{"compound": "Pt₅InP", "space_group": "P4/mmm", "system": "(110) biaxial strain, ε = +0.5%", "method": "PET-MAD-S 1.6 (machine-learned potential)", "energy relative to the unstrained structure [meV atom⁻¹]": 0.748, "mean in-plane normal stress in the tension-positive convention [GPa]": 1.592}